First-principles data

| crystal | space group | system | method | remark | result |
|---|---|---|---|---|---|
| MnSi2 | I4/mmm | (001) surface, 7.3 Å film | LDA (VWN) | - | magnetic moment 0.00 μB per atom |
| tetragonal Ag4Cu | No. 123 | (110) surface, film 6.1 angstroms in thickness | GGA-PBEsol | - | surface energy 1.20 J/m^2 |
| trigonal TiHf2S6 | No. 162 | ultrathin sheet, 2 ML | r²SCAN+rVV10 | - | conduction band minimum below the vacuum level 5.53 eV |
| tetragonal V4MoIr5 | No. 123 | (110) surface, film 3.9 angstroms in thickness | HSE | doubtful | DOS near E_F (about ±0.2 eV) 0.760 states/eV per atom |
| GaAl3Sb4 | Amm2 | neutral Sb vacancy (next to 2 Al and 2 Ga), 32-atom cell, from the pure elements | AM05 | doubtful: it includes the strain energy of another functional's geometry | formation energy E_f 3.25 eV |
| Rb2Mg3GeP4 | C222 | C substituting for P, 1 in 16 | vdW-DF2 | doubtful: it includes the strain energy of another functional's geometry | substitution energy 3.05 eV |
| monoclinic cobalt phosphosulphide (CoPS) | No. 14 | (010) surface, film 13.4 angstroms in thickness | HISS | - | conduction band minimum below the vacuum level 4.24 eV |
| tetragonal ordered Hf0.5Zr0.5Au | No. 99 | neutral antisite Au on the Hf sublattice (Au_Hf), 32-site supercell | r²SCAN | - | DOS near E_F (about ±0.4 eV) 0.554 states/eV per atom |